CdBH5 (C2/c) | DFT (PBEsol) | calculated band gap: 2.10 eV
Cd4Se3Te (Cm), +2.4% biaxial strain in the (100) plane | vdW-DF-cx | electron effective mass: 0.06 m_e